Calculated properties

GGA-PBE run on NaH6TeO6F (R3, No. 146), uniaxial strain ∥ [0001]: -2.4%, transverse dimensions constant finished: elastic strain energy = 1.765 meV/atom, axial stress under uniaxial loading (tensile positive) = -1.865 GPa
optB88-vdW run on Ga2In2AsSb3 (Pm, No. 6), (100) biaxial strain, ε = -3% finished: elastic strain energy = 18.07 meV/atom, mean in-plane stress σ∥ (positive = tensile) = -3.148 GPa